Relaxed structures from a DFT study of Nb on Hf's site next to interstitial N in HfO2 (P21/c)

They can include metastable forms and reference structures, such as a clean host or a free molecule. Learned potentials proposed many of the starting structures, and made any amorphous part.

A periodic cell (Hf47NNbO96, charge +3, net moment 1 μB), relaxed in r2SCAN:
145
Lattice="-4.2421 10.3633 -5.2226 4.2421 10.3633 5.2226 11.0983 -5.1817 -5.2226" pbc="T T T"
Hf 7.72 7.622 -8.986
O 6.248 6.471 -7.896
O 6.639 3.931 -7.708
O 6.71 9.073 -7.73
N 9.364 5.368 -7.313
O 8.715 6.547 -7.07
O 8.473 1.823 -6.985
O 3.373 6.913 -7.021
Hf 5.046 2.771 -6.755
Hf -0.017 8.008 -6.723
Hf 5.051 8.038 -6.748
Hf 7.305 0.221 -6.304
O 9.039 4.488 -6.338
Hf 2.194 5.399 -6.321
Hf 2.178 10.599 -6.308
Hf 7.319 10.572 -6.31
Hf 6.999 5.374 -6.22
O 9.052 -0.827 -6.063
O 3.943 4.336 -6.033
O 9.01 9.387 -6.018
O 3.9 9.515 -6.033
O -1.17 9.552 -5.964
O 10.846 6.53 -5.355
O 5.748 11.702 -5.353
O 10.89 -3.844 -5.316
O 10.878 1.3 -5.345
O 5.74 1.352 -5.328
O 0.636 6.543 -5.33
O 5.638 6.551 -5.298
O 0.597 11.675 -5.328
O 10.847 11.7 -5.326
O 6.208 3.863 -5.092
O 6.226 9.029 -5.118
O 1.056 9.094 -5.042
O 8.03 6.05 -4.508
O 8.05 0.865 -4.412
O 2.902 6.035 -4.389
O 2.958 11.247 -4.432
O 8.061 11.215 -4.429
O -2.1 11.26 -4.427
Hf 9.756 -0.206 -4.144
Hf 4.587 4.955 -4.074
Hf 9.801 5.031 -4.075
Nb -0.533 10.142 -4.076
Hf 9.768 10.132 -4.125
Hf 4.666 10.154 -4.135
Hf 9.765 15.32 -4.133
Hf 6.872 2.371 -3.687
Hf 11.987 2.37 -3.699
Hf 1.776 7.581 -3.709
Hf 6.869 7.569 -3.672
Hf 12.009 7.567 -3.688
Hf 1.807 12.743 -3.739
Hf 6.866 12.734 -3.72
Hf 11.963 12.726 -3.715
O -1.539 8.553 -3.56
O 8.608 3.484 -3.516
O 8.608 -1.721 -3.427
O 3.457 3.444 -3.403
O 3.483 8.645 -3.425
O 8.591 8.635 -3.405
O -1.642 13.796 -3.362
O 3.509 13.83 -3.421
O 8.603 13.798 -3.44
O 0.263 11.648 -2.805
O 10.418 1.245 -2.734
O 5.298 1.256 -2.717
O 0.191 6.445 -2.724
O 5.293 6.433 -2.704
O 10.418 6.437 -2.719
O 5.298 11.618 -2.729
O 10.429 11.608 -2.718
O 5.296 16.812 -2.717
O 5.798 -1.258 -2.471
O 0.68 3.936 -2.508
O 5.78 3.915 -2.492
O 10.911 3.937 -2.503
O 0.638 9.14 -2.507
O 5.794 9.097 -2.498
O 10.908 9.102 -2.496
O 0.711 14.321 -2.495
O 5.819 14.293 -2.508
O 2.482 1.719 -1.801
O 7.615 1.741 -1.817
O 12.734 1.709 -1.807
O 2.478 6.926 -1.796
O 7.629 6.881 -1.821
O 12.725 6.922 -1.792
O 2.493 12.116 -1.787
O 7.602 12.072 -1.816
O 2.495 17.321 -1.77
Hf -0.804 7.84 -1.564
Hf -0.893 2.81 -1.54
Hf 4.218 2.778 -1.512
Hf 9.343 2.811 -1.534
Hf 4.225 7.981 -1.514
Hf 9.33 8.001 -1.506
Hf 4.238 13.177 -1.529
Hf -0.747 13.253 -1.51
Hf 1.316 0.212 -1.111
Hf 1.369 5.374 -1.091
Hf 6.438 5.388 -1.082
Hf 11.565 5.399 -1.068
Hf 1.356 10.595 -1.097
Hf 6.424 10.572 -1.082
Hf 1.361 15.801 -1.077
O 3.049 4.292 -0.786
O 8.17 4.316 -0.827
O 13.295 4.326 -0.801
O 3.027 9.489 -0.811
O 8.147 9.485 -0.792
O 3.069 14.709 -0.82
O 4.854 6.504 -0.102
O 9.998 6.528 -0.106
O 4.85 11.69 -0.112
O 0.248 3.837 0.098
O 5.36 3.84 0.114
O 10.48 3.85 0.101
O 0.112 9.017 0.083
O 5.345 9.021 0.113
O 10.478 9.051 0.12
O 0.275 14.228 0.109
O 5.368 14.207 0.1
O 0.268 19.399 0.132
O 2.063 6.029 0.82
O 7.184 6.059 0.812
O 12.311 6.056 0.827
O 2.03 11.198 0.821
O 7.175 11.238 0.802
O 2.053 16.391 0.849
Hf 3.796 4.975 1.094
Hf 8.91 4.975 1.084
Hf 3.777 10.143 1.091
Hf 8.889 10.153 1.097
Hf 3.799 15.321 1.07
Hf 6.009 7.562 1.525
Hf 11.106 7.562 1.528
Hf 5.984 12.726 1.518
O 2.597 8.632 1.8
O 7.71 8.671 1.841
O 2.632 13.8 1.78
O 4.44 6.447 2.506
O 4.412 11.618 2.503
O 4.916 9.114 2.727
Hf 3.35 7.983 3.696

A periodic cell (Hf47NNbO96, charge +2), relaxed in r2SCAN:
145
Lattice="-4.2421 10.3633 -5.2226 4.2421 10.3633 5.2226 11.0983 -5.1817 -5.2226" pbc="T T T"
Hf 7.749 7.546 -8.93
O 6.142 6.455 -7.95
O 6.66 3.942 -7.741
O 6.671 9.105 -7.729
O 8.498 6.833 -7.043
O 3.354 6.929 -7.014
O 8.471 1.945 -6.859
Hf 5.081 2.808 -6.75
Hf 5.067 8.023 -6.755
Hf -0.018 7.987 -6.736
Hf 7.247 0.115 -6.26
Hf 2.193 5.393 -6.318
Hf 7.165 5.47 -6.34
Hf 2.209 10.605 -6.333
Hf 7.314 10.573 -6.313
O 9.065 -0.78 -6.105
O 8.874 4.157 -6.134
O 3.919 4.321 -6.05
O 3.924 9.528 -6.05
O -1.208 9.477 -6.005
O 9.033 9.482 -6.031
N 8.663 2.813 -5.674
O 10.912 1.322 -5.401
O 5.752 1.351 -5.351
O 10.855 -3.854 -5.336
O 0.619 6.512 -5.317
O 10.829 6.49 -5.336
O 5.698 6.55 -5.337
O 0.622 11.684 -5.341
O 5.754 11.7 -5.34
O 10.85 11.707 -5.335
O 6.205 3.892 -5.119
O 1.124 9.033 -5.098
O 6.232 9.037 -5.115
O 8.06 6.053 -4.483
O 8.007 0.752 -4.362
O 2.931 6.036 -4.416
O -2.181 11.202 -4.408
O 2.945 11.244 -4.42
O 8.066 11.223 -4.415
Hf 9.774 -0.232 -4.138
Hf 4.649 4.951 -4.117
Hf 9.788 5.03 -4.074
Hf 9.775 10.141 -4.132
Hf -0.45 10.153 -4.145
Hf 4.667 10.162 -4.138
Hf 9.754 15.333 -4.15
Hf 6.948 2.401 -3.747
Hf 11.999 2.362 -3.698
Hf 1.808 7.554 -3.732
Hf 6.87 7.559 -3.705
Hf 11.997 7.565 -3.689
Hf 1.771 12.739 -3.698
Hf 6.881 12.734 -3.708
Hf 11.963 12.795 -3.75
O 8.615 -1.758 -3.461
O 3.473 3.459 -3.42
O 3.493 8.642 -3.434
O 8.594 8.633 -3.422
O -1.629 13.797 -3.42
O 3.479 13.831 -3.398
O 8.62 13.789 -3.444
O 8.578 3.583 -3.341
O -1.56 8.575 -3.347
O 10.41 1.263 -2.763
O 5.328 1.277 -2.745
O 5.299 6.437 -2.727
O 10.411 6.432 -2.71
O 0.16 6.479 -2.702
O 0.206 11.601 -2.723
O 5.305 11.622 -2.722
O 10.532 11.609 -2.709
O 5.293 16.801 -2.71
O 5.794 -1.249 -2.499
O 5.8 3.922 -2.506
O 10.936 3.935 -2.511
O 0.682 3.951 -2.519
O 0.7 9.091 -2.45
O 5.799 9.101 -2.5
O 10.891 9.078 -2.488
O 0.674 14.287 -2.484
O 5.807 14.285 -2.505
O 2.508 1.719 -1.806
O 7.634 1.744 -1.823
O 12.72 1.728 -1.808
O 2.494 6.902 -1.813
O 7.618 6.876 -1.827
O 12.71 6.944 -1.769
O 2.504 12.103 -1.782
O 7.628 12.074 -1.81
O 2.491 17.273 -1.774
Nb -0.689 7.92 -1.557
Hf -0.884 2.806 -1.532
Hf 4.251 2.788 -1.538
Hf 9.345 2.827 -1.511
Hf 4.232 7.981 -1.521
Hf 9.301 7.977 -1.516
Hf -0.901 13.159 -1.527
Hf 4.236 13.178 -1.52
Hf 1.331 0.224 -1.1
Hf 1.388 5.35 -1.089
Hf 6.435 5.383 -1.084
Hf 11.557 5.399 -1.073
Hf 1.356 10.611 -1.076
Hf 6.436 10.576 -1.09
Hf 1.317 15.759 -1.078
O 3.078 4.296 -0.802
O 8.156 4.307 -0.774
O 13.288 4.332 -0.825
O 3.041 9.49 -0.809
O 8.162 9.495 -0.8
O 3.042 14.693 -0.793
O 4.862 6.506 -0.11
O 9.978 6.528 -0.102
O 4.861 11.69 -0.112
O 0.245 3.831 0.097
O 5.372 3.835 0.119
O 10.482 3.852 0.108
O 0.149 9.001 0.063
O 5.359 9.022 0.11
O 10.473 9.037 0.107
O 0.243 14.199 0.122
O 5.358 14.207 0.101
O 0.254 19.388 0.101
O 2.061 6.014 0.824
O 12.273 6.024 0.833
O 7.181 6.06 0.812
O 2.035 11.199 0.834
O 7.177 11.234 0.808
O 2.039 16.411 0.898
Hf 3.803 4.954 1.102
Hf 8.896 4.965 1.096
Hf 3.796 10.144 1.088
Hf 8.889 10.165 1.106
Hf 3.776 15.323 1.075
Hf 11.104 7.549 1.536
Hf 6.008 7.554 1.529
Hf 6.001 12.738 1.517
O 2.609 8.625 1.782
O 7.721 8.652 1.819
O 2.625 13.79 1.781
O 4.432 6.436 2.504
O 4.424 11.633 2.499
O 4.914 9.117 2.718
Hf 3.347 7.986 3.681

A periodic cell (Hf47NNbO96), relaxed in r2SCAN:
145
Lattice="-4.2421 10.3633 -5.2226 4.2421 10.3633 5.2226 11.0983 -5.1817 -5.2226" pbc="T T T"
Hf 7.746 7.543 -8.965
O 6.214 6.44 -7.948
O 6.664 3.92 -7.718
O 6.663 9.102 -7.736
O 8.6 6.824 -7.131
O 8.48 1.725 -7.022
O 3.383 6.898 -7.029
Hf 5.095 2.798 -6.748
Hf -0.025 7.978 -6.732
Hf 5.094 7.992 -6.745
Hf 7.221 10.632 -6.356
Hf 7.3 0.215 -6.322
Hf 2.203 5.391 -6.309
Hf 7.314 5.392 -6.309
Hf 2.195 10.583 -6.309
N 9.09 9.528 -6.226
O 9.028 -0.867 -6.046
O 3.926 4.308 -6.032
O 9.028 4.31 -6.028
O -1.197 9.494 -6.031
O 3.915 9.497 -6.037
O 5.759 6.531 -5.355
O 10.867 6.515 -5.387
O 10.848 -3.85 -5.346
O 5.734 1.335 -5.33
O 10.852 1.334 -5.341
O 0.632 6.505 -5.328
O 8.951 8.421 -5.276
O 0.62 11.699 -5.335
O 5.698 11.722 -5.338
O 10.854 11.703 -5.327
O 6.245 3.858 -5.115
O 1.11 9.024 -5.109
O 6.219 9.065 -5.109
O 8.046 11.241 -4.482
O 8.049 0.869 -4.421
O 2.949 6.054 -4.417
O 8.063 6.063 -4.417
O -2.186 11.214 -4.444
O 2.927 11.226 -4.413
Hf 9.761 -0.223 -4.153
Hf 9.745 10.114 -4.165
Hf 4.677 4.985 -4.136
Hf 9.772 4.966 -4.136
Hf -0.466 10.14 -4.143
Hf 4.647 10.144 -4.121
Hf 9.774 15.32 -4.135
Hf 6.873 2.375 -3.703
Hf 11.988 2.376 -3.713
Hf 1.758 7.551 -3.701
Hf 6.943 7.617 -3.689
Hf 11.985 7.556 -3.714
Hf 1.763 12.737 -3.708
Hf 6.879 12.727 -3.708
Hf 11.979 12.724 -3.702
O -1.581 13.744 -3.47
O 8.597 -1.729 -3.429
O 3.49 3.474 -3.42
O 8.589 3.471 -3.422
O -1.637 8.634 -3.425
O 3.465 8.641 -3.422
O 3.478 13.825 -3.422
O 8.598 13.814 -3.422
O 8.409 8.918 -3.088
O 5.305 1.272 -2.711
O 10.391 1.265 -2.738
O 0.183 6.437 -2.726
O 5.334 6.47 -2.744
O 10.401 6.453 -2.743
O 0.182 11.629 -2.729
O 5.308 11.624 -2.732
O 10.414 11.596 -2.726
O 5.304 16.799 -2.714
O 5.797 -1.259 -2.489
O 0.68 3.929 -2.504
O 5.798 3.941 -2.501
O 10.907 3.93 -2.503
O 0.675 9.111 -2.505
O 5.752 9.116 -2.479
O 10.906 9.08 -2.517
O 0.649 14.246 -2.483
O 5.801 14.285 -2.501
O 2.5 1.733 -1.799
O 7.612 1.729 -1.806
O 12.716 1.716 -1.822
O 2.497 6.903 -1.803
O 7.65 6.878 -1.814
O 12.728 6.901 -1.807
O 2.508 12.08 -1.812
O 7.633 12.052 -1.818
O 2.495 17.26 -1.787
Nb -0.902 13.117 -1.559
Hf -0.895 2.803 -1.538
Hf 4.224 2.815 -1.524
Hf 9.318 2.833 -1.523
Hf -0.895 7.988 -1.529
Hf 4.224 7.984 -1.523
Hf 9.327 8.029 -1.479
Hf 4.229 13.166 -1.528
Hf 1.326 0.211 -1.102
Hf 1.322 5.397 -1.096
Hf 6.443 5.415 -1.098
Hf 11.55 5.405 -1.091
Hf 1.34 10.572 -1.101
Hf 6.45 10.566 -1.074
Hf 1.31 15.74 -1.079
O 3.047 4.322 -0.814
O 8.154 4.318 -0.8
O 13.268 4.306 -0.81
O 3.05 9.49 -0.81
O 3.057 14.681 -0.821
O 8.106 9.439 -0.65
O 4.864 6.507 -0.117
O 9.99 6.511 -0.095
O 4.874 11.688 -0.12
O 0.245 3.842 0.099
O 5.364 3.85 0.116
O 10.475 3.851 0.112
O 0.244 9.029 0.106
O 5.351 9.018 0.129
O 10.478 9.04 0.122
O 0.312 14.198 0.083
O 5.365 14.206 0.107
O 0.24 19.39 0.113
O 2.055 6.025 0.818
O 12.304 6.049 0.809
O 7.187 6.062 0.807
O 2.055 11.214 0.808
O 7.184 11.251 0.826
O 2.063 16.4 0.815
Hf 3.785 4.957 1.083
Hf 8.905 4.967 1.093
Hf 3.786 10.141 1.087
Hf 8.893 10.142 1.13
Hf 3.786 15.324 1.081
Hf 6.005 7.549 1.538
Hf 11.119 7.549 1.527
Hf 6.011 12.746 1.522
O 2.612 8.625 1.794
O 2.619 13.805 1.79
O 7.708 8.647 1.855
O 4.432 6.414 2.501
O 4.434 11.616 2.491
O 4.91 9.095 2.731
Hf 3.345 7.981 3.703
